Simulation summary

SrCaZnF6 (P-31c) (at 300 K) was studied in r²SCAN, where its cubic forces at classical thermal displacements percent of harmonic equals 25, its four phonon percent of heat carrying phonons scattering equals 12 and its tunnelling percent of conductivity equals 21.